We ran r²SCAN+rVV10 on TaCl5 adsorbed on Si(111), with one Cl on each top Si atom (coverage 0.87 per nm², intact) and found that its distortion energy of the surface on adsorption is 0.00 eV, its adsorbate preparation energy is 0.00 eV, its interaction energy of adsorbate and substrate frozen in their adsorbed geometries is -0.36 eV, its dispersion component of the adsorption energy from the nonlocal correlation functional is -0.27 eV, its ΔE_ZPE on adsorption is 0.01 eV and its ω_max of the adsorbate (harmonic) is 409 cm⁻¹. When Sr-substituted polar orthorhombic Hf0.5Zr0.5O2 with Sr on 6.25% of cation sites and 3.12% of the O sites vacant to compensate it (clamped to the polar phase's (001) plane at -2% biaxial strain, in its own lowest orientation, one quasi-random Hf15Zr15Sr2O62 cell) is calculated with LDA (remark: not checked against measurements), the total energy difference with respect to the Pca2_1 ferroelectric film is -24.1 meV per formula unit.